When the (101) surface of U2N2Te [I4/mmm] (7.3 Å film) is calculated with GGA-PBEsol, the work function Φ is 2.25 eV.
We ran HSE06 on the ScNi2Al2(100) surface [P4/nmm, #129] (7.6 Å slab) and found that its calculated energy band gap is 0.00 eV.